{"compound": "orthorhombic Au2 Mg7 Pt2", "space_group": "Imm2", "system": "Li_Mg (next to 1 Au, 8 Mg and 3 Pt), 7.14% Li", "method": "DFT-PBEsol", "density of states within about 0.4 eV of the Fermi level [states/eV per atom]": 0.337}
{"compound": "monoclinic Mo1 Nb4 Si3", "space_group": "C2/c", "method": "DFT-HSE06", "density of states within about 0.4 eV of the Fermi level [states/eV per atom]": 0.462}
{"compound": "Cd3SnS4", "space_group": "P4/mmm", "system": "Sb substituting for S (next to 5 Cd and 1 Sn), 1 in 16", "method": "optB88-vdW", "density of states within about 0.4 eV of the Fermi level [states/eV per atom]": 0.144}
{"compound": "GaBPSb", "space_group": "Cm", "method": "DFT-HSE06", "density of states within about 0.4 eV of the Fermi level [states/eV per atom]": 0.031}
{"compound": "tetragonal Ag1 Ca2 Pd3 Sb4", "space_group": "P-4m2", "system": "neutral Va_Sb (site 1 of 3), 30-atom cell", "method": "HSEsol", "density of states within about 0.4 eV of the Fermi level [states/eV per atom]": 0.355}
{"compound": "Y3Sn7", "space_group": "Cmmm", "system": "neutral Sn vacancy (site 1 of 4), 30-atom cell", "method": "DFT-HSE06", "density of states within about 0.4 eV of the Fermi level [states/eV per atom]": 0.325}
{"compound": "tetragonal Bi1 Hf2 Pd9", "space_group": "P4/mmm", "system": "neutral Va_Pd (site 3 of 4), 24-atom cell", "method": "DFT-PBEsol", "density of states within about 0.4 eV of the Fermi level [states/eV per atom]": 0.340}
{"compound": "rhombohedral C5 Hf2 Nb2 V1", "space_group": "R3m", "system": "W_V, 1 in 4", "method": "DFT-HSE06", "density of states within about 0.4 eV of the Fermi level [states/eV per atom]": 0.217}
{"compound": "tetragonal Ga1 Ge1 Mn1", "space_group": "P4/nmm", "system": "Pb_Ga, 1 in 8", "method": "DFT-HSE06", "density of states within about 0.4 eV of the Fermi level [states/eV per atom]": 0.291, "spin polarisation near the Fermi level [%]": -3.15, "largest spin moment on one atom [μB]": 4.104}
{"compound": "monoclinic As1 Rh4 Sn3", "space_group": "Pm", "system": "Pd_Rh (next to 1 As, 2 Rh and 5 Sn), 1 in 16", "method": "DFT-HSE06", "density of states within about 0.4 eV of the Fermi level [states/eV per atom]": 0.272}
{"compound": "tetragonal In4 Sn5", "space_group": "I4/mmm", "system": "Ga_Sn (next to 8 In and 4 Sn), 1 in 15", "method": "DFT-HSE06", "remark": "doubtful", "density of states within about 0.4 eV of the Fermi level [states/eV per atom]": 0.410}
{"compound": "As1 Ge18 S18 Se17", "system": "2D slab", "method": "DFT-PBEsol", "density of states within about 0.4 eV of the Fermi level [states/eV per atom]": 0.255}